r2SCAN run on orthorhombic Pd2NiB3 [Cmcm], +3% uniaxial strain along [010] finished: density of states within about 0.4 eV of the Fermi energy = 0.284 states/eV per atom
r2SCAN run on monoclinic Hf3TaTi2N6 [C2/m], -1.5% biaxial strain in the (001) plane finished: density of states within about 0.4 eV of the Fermi energy = 0.396 states/eV per atom, E_strain = 9.515 meV/atom, average of the two in-plane principal stresses (tension taken as positive) = -9.500 GPa
r2SCAN run on trigonal Ti2V3MoN6 [P3m1], at 5 GPa finished: density of states within about 0.4 eV of the Fermi energy = 0.660 states/eV per atom
r2SCAN run on tetragonal HfNb2N3 [P4/mmm] finished: density of states within about 0.4 eV of the Fermi energy = 0.435 states/eV per atom
PBEsol run on orthorhombic ReWMo2O12 [Imm2] finished: density of states within about 0.4 eV of the Fermi energy = 0.133 states/eV per atom
r2SCAN run on tetragonal RhCo3Ni4Al8 [P4/mmm], +2.4% uniaxial strain along [001] finished: density of states within about 0.4 eV of the Fermi energy = 0.480 states/eV per atom, E_strain = 1.364 meV/atom, uniaxial stress (+ tensile, − compressive) = 1.784 GPa
PBEsol run on hexagonal Zr3AlC2 [P6_3/mmc], on the lattice of Ti3AlC2 finished: density of states within about 0.4 eV of the Fermi energy = 0.432 states/eV per atom
LDA run on tetragonal AgAuSb [P4/nmm] finished: density of states within about 0.4 eV of the Fermi energy = 0.360 states/eV per atom, highest zone-center phonon frequency of the computed cell = 154.2 cm^-1
RPBE run on orthorhombic cobalt digermanide [Cmce] finished: density of states within about 0.4 eV of the Fermi energy = 0.464 states/eV per atom
r2SCAN run on tetragonal Ni2SeTe [P-4m2] finished: density of states within about 0.4 eV of the Fermi energy = 0.912 states/eV per atom
PBE run on rhombohedral Ti2TaWCo8 [R3m], +2% biaxial strain in the (0001) plane finished: density of states within about 0.4 eV of the Fermi energy = 1.565 states/eV per atom, spin polarisation near the Fermi level = -13.62 %, max. atomic spin moment ms = 0.778 Bohr magnetons, average of the two in-plane principal stresses (tension taken as positive) = 7.814 GPa
PBE run on trigonal Mo4Cr4CN7 [P3m1], +2% biaxial strain in the (0001) plane, other dimensions held (remark: doubtful) finished: density of states within about 0.4 eV of the Fermi energy = 0.626 states/eV per atom, E_strain = 16.80 meV/atom, average of the two in-plane principal stresses (tension taken as positive) = 13.97 GPa
PBE run on beta-silver telluride, +4.5% shear strain between [010] and [100] (remark: doubtful) finished: density of states within about 0.4 eV of the Fermi energy = 0.080 states/eV per atom
GFN1-xTB (tight binding) run on trigonal TiMo2PtS8 [P3m1] (remark: doubtful: it relaxed to a cell whose proportions differ from the given one's by over 8%) finished: density of states within about 0.4 eV of the Fermi energy = 0.510 states/eV per atom
WC run on CoAg [R-3m], spins alternating (0001) planes finished: density of states within about 0.4 eV of the Fermi energy = 1.192 states/eV per atom, max. atomic spin moment ms = 1.771 Bohr magnetons, total energy with respect to the ferromagnetically initialised solution = 30.96 meV per Co atom
r2SCAN run on trigonal Pb3C2Ge [P3m1], at 3 GPa finished: density of states within about 0.4 eV of the Fermi energy = 0.203 states/eV per atom